At the DFT (PBEsol) level, MnCo5Ni2 (space group P4/mmm) shows a density of electronic states g(E) within roughly 0.4 eV on either side of the Fermi level of 1.283 states/eV per atom, a spin polarization near E_F of -21.35 % and a largest on-site spin moment of 2.635 Bohr magnetons.
At the r2SCAN meta-GGA level, AlIn3N4 (space group Amm2) shows a bulk modulus B of 142 GPa.
According to PET-OMAD-S (machine-learned potential), Zr substituting for Ca in CaLaAl2Si2 (space group P-3m1) (1 in 4) has a substitution energy of 0.08 eV.
According to HSE06 hybrid DFT, the MgCdSSe(010) surface (space group Cm) (film 10.4 angstroms in thickness) has a theoretical band-gap energy of 3.11 eV.
According to MACE-MPA-0+D3(BJ) (machine-learned potential), the Re_Si defect in cubic monocalcium silicate perovskite (space group Pm-3m) (1 out of 8) has a substitution energy of 6.59 eV.
At the r2SCAN meta-GGA level, the (110) surface of Fe2CoPtNi2 (space group P4mm) (5.5 Å film) shows a total magnetic moment per atom of 1.66 μB/atom.
At the PET-OMat-S (machine-learned potential) level, K3Ag2AuAs2 (space group C2/m) shows a formation energy per atom of -0.41 eV per atom.
According to HSE06 hybrid DFT, cubic potassium hexahydridosilicate has a theoretical widest band gap in the vicinity of the Fermi level of 3.119 eV and a theoretical electronic gap between occupied and empty levels of 3.119 eV.
At the DFT (PBEsol) level, Cd4PbSn3S8 (space group Pmm2) shows an atomic volume of 21.9 Å³/atom.
According to PET-MAD-S 1.6 (machine-learned potential), YIrPtSi2 (space group P4/nmm) has a lowest optical phonon frequency at Γ (imaginary shown as negative) of 57.81 1/cm.
According to MS0, ThAu2Si2 (space group I4/mmm) has a density of electronic states g(E) within roughly 0.2 eV on either side of the Fermi level of 0.302 states/eV per atom.
At the DFT-LDA level, a nanosheet of ZrSn4S10 (space group C2/m) (2-layer stack) (remark: doubtful) shows a m_e* of 1.26 mₑ.